Simulation summary

PBE gives the neutral In self-interstitial (In_i) in ordered In0.5Al0.5N in Cm, no. 8 (36-atom host supercell) a maximum host-atom displacement Δr_max of 1.283 Å.